Simulation summary

[hybrid DFT (HSE06)] AuCuO4F2 [C2, monoclinic], atomically thin sheet, layer count 2: ionization potential = 8.1 eV
[DFT (r2SCAN)] (11-20) TlBi2 surface [P6/mmm, hexagonal], film thickness 14.4 Å (remark: doubtful): density of states within about 0.2 eV of the Fermi energy = 0.412 states/eV per atom
[DFT-PBEsol] Mo6PtAl [Pm-3, cubic], Ag-for-Pt substitution, 1 out of 4: density of states within about 0.4 eV of the Fermi energy = 0.652 states/eV per atom
[DFT-PBEsol] chalcopyrite CdGeAs2 [I-42d, tetragonal], Sn-for-Ge substitution, 1 out of 8: substitution energy = -0.1 eV
[Stillinger-Weber (force field)] ordered W0.5Mo0.5TeS, atomically thin sheet: mixing energy relative to isostructural WMoS4 and WMoTe4 sheets = 67.58 meV per atom
[DFT-PBEsol] TiMo [Pm-3m, cubic], Mn-for-Mo substitution, 1 out of 16: density of states within about 0.4 eV of the Fermi energy = 1.422 states/eV per atom, degree of spin polarisation around EF = -2.76 %, M_tot per cell = 1.056 Bohr magnetons, maximum local spin moment = 1.063 Bohr magnetons
[HSE06@PBE] HfO2 [P21212]: calculated lowest direct band-gap energy E_dir = 5.678 eV [measured: HfO2 (phase not stated): smallest direct gap = 5.9 eV]
[DFT (r2SCAN)] (110) rock salt CaO surface, film thickness 10.2 Å: ionization potential = 3.8 eV
[DFT (LDA)] (001) LaCoAl4 surface [Pmma, orthorhombic], film thickness 6.9 Å: density of states within about 0.2 eV of the Fermi energy = 0.889 states/eV per atom
[DFT-PBE] (010) Fe3Co surface [Cmmm, orthorhombic], film thickness 4.0 Å: density of states within about 0.2 eV of the Fermi energy = 1.010 states/eV per atom, degree of spin polarisation around EF = -56.11 %, maximum local spin moment = 2.733 Bohr magnetons
[r2SCAN+D3(BJ)-ATM] Al2S3 [Cc, monoclinic], neutral S vacancy defect (site 1 of 3), S-rich environment, 30 atoms per supercell (remark: doubtful: it includes the strain energy of another functional's geometry): formation enthalpy = 3.4 eV
[WC] KNiPS4 [P42/mnm, tetragonal], neutral P vacancy defect, vs. pure elements, 28 atoms/cell (remark: doubtful: it includes the strain energy of another functional's geometry): formation enthalpy = 3.1 eV
[EAM (force field)] PtNi3 [C2/m], (100) surface, 12.7 Å film: E_surf = 2.2 J/m^2
[DFT (r2SCAN)] (101) CuO surface [P42/mmc, tetragonal], film thickness 7.6 Å: WF = 5.4 eV [measured: CuO (C2/c): work function = 5.34 eV (photoelectric threshold of semiconductor, surface possibly not fully clean)]
[DFT-PBE] (001) TiGe2O6 surface [C2, monoclinic], film thickness 5.9 Å: calculated VBM–CBM gap = 2.8 eV
[DFT (LDA)] Sb2S3 [Pnma, orthorhombic], atomically thin sheet, layer count 2: electron affinity = 4.5 eV